Simulation summary

Compound & Symmetry & Case & Functional & Remark & Result \\
\hline
rhombohedral CsIO₃ & No. 160 & - & DFT-LDA & without LO-TO splitting & highest Γ-point phonon frequency 644 1/cm \\
tetragonal TiRhCu₂ & No. 139 & - & DFT (PBEsol) & - & V/N 13 Å^3/atom \\
monoclinic SrSe₂ & No. 15 & - & PET-OMAD-S (machine-learned potential) & - & V/N 28 Å^3/atom \\
hexagonal LaPdAs & No. 194 & - & TM & - & ΔH_f -1.3 eV atom⁻¹ \\
tetragonal CuAgIn₄ & No. 123 & - & HSE06 hybrid DFT & - & computed electronic band gap 0.0 eV \\
cubic Au₇Cu & No. 225 & - & DFT (PBEsol) & - & V/N 16 Å^3/atom \\
rhombohedral RbRhTe₂ & No. 166 & - & RPA@r²SCAN & - & ΔH_f -0.7 eV atom⁻¹ \\
orthorhombic ordered KTa₀.₅Nb₀.₅O₃ & No. 44 & - & r2SCAN meta-GGA & - & frequency of the highest optical mode at Γ in the computed cell 914.1 1/cm \\
orthorhombic Hg₃BeSe₂Te₂ & No. 25 & - & DFT (PBEsol) & without LO-TO splitting & highest Γ-point phonon frequency 449 1/cm \\
tetragonal YIrAl₄Si₂ & No. 123 & - & r2SCAN meta-GGA & - & V/N 18 Å^3/atom \\
hexagonal Nb₄AuGaC₂ & No. 187 & - & PET-MAD-S 1.6 (machine-learned potential) & without LO-TO splitting & highest Γ-point phonon frequency 616 1/cm \\
monoclinic LuScAu₂O₆ & No. 10 & +1.5% biaxial strain parallel to (100) & PET-MAD-S 1.6 (machine-learned potential) & - & E_strained − E_unstrained 6.319 meV per atom; ⟨σ_∥⟩ (tension positive) 4.903 GPa \\
tetragonal Cd₂HfZn₃ & No. 123 & - & HSE06 hybrid DFT & - & V/N 18 Å^3/atom \\
tetragonal AgCu₂AsSe₄ & No. 121 & keeping the AgCu₂AsS₄ lattice & r2SCAN meta-GGA & without LO-TO splitting & highest Γ-point phonon frequency 306 1/cm \\
tetragonal SrRu₂GeP & No. 107 & - & DFT-LDA & - & N(E) within ~0.2 eV of E_F 0.451 states/eV per atom \\
tetragonal HfAlSe & No. 129 & - & optPBE-vdW & - & lowest q = 0 optical phonon frequency ν_opt (minus sign if imaginary) 79.71 1/cm \\